First-principles data

According to r2SCAN, V2CoGa (P4/mmm) has an ωp of 3.95 eV, an rms electron group velocity at EF of 2.99 ×10⁵ m/s, a ρλ of 10.6 ×10⁻¹⁶ Ω m², a min. plasma freq. of 3.83 eV, a largest principal plasma frequency of 4.01 eV and a product of resistivity and electron mean free path along the most favourable axis of 9.81 ×10⁻¹⁶ Ω m².
At the r2SCAN+rVV10 level, Au2Rb3Sb2Tl (Pm) shows a main component Vzz of the EFG tensor at Tl of -8.00 ×10²¹ V/m² and an electric field gradient asymmetry η at the thallium nucleus of 0.85.
At the r2SCAN level, ThCr2Si2-type SrCo2P2 (I4/mmm) shows a second-order elastic constant C11 of 205 GPa, a second-order elastic constant C12 of 26.0 GPa, a second-order elastic constant C13 of 67.1 GPa, a second-order elastic constant C33 of 108 GPa, a second-order elastic constant C44 of 46.6 GPa and a second-order elastic constant C66 of 67.9 GPa.
According to r2SCAN, Ca3Zn8 (Immm) has an average volume of calcium atoms by Bader partitioning of 14.7 Å³ and an average volume of zinc atoms by Bader partitioning of 22.4 Å³.